| compound | symmetry | case | method | result |
|---|---|---|---|---|
| Al4NAs2Sb | Pmm2 | P substituting for As (site 1 of 2), 1 in 8 | DFT-r2SCAN | lattice constant a 3.861 Å; lattice constant b 3.885 Å; lattice constant c 10.68 Å; mean distance from the doped site to its 4 nearest neighbours 2.363 Å; change in volume per atom -0.686 % |
| tetragonal Mg<sub>6</sub>N<sub>2</sub>PSb | P4/mmm | - | DFT-PBEsol | lattice constant a 4.246 Å; lattice constant c 8.498 Å |
| vanadium | - | slab model of the (110) surface, about 11 Å thick | DFT-PBE | lattice constant a 2.998 Å; lattice constant b 4.240 Å; mean distance to the nearest neighbour 2.527 Å; height between the outermost atoms 8.262 Å |
| orthorhombic Ta<sub>3</sub>NbO<sub>10</sub> | Amm2 | substitutional H impurity at the O site (site 3 of 6), 1 in 20 | DFT-PBEsol | lattice constant a 7.140 Å; lattice constant b 7.112 Å; lattice constant c 9.526 Å; mean distance from the doped site to its 2 nearest neighbours 1.940 Å; change in volume per atom 0.245 % |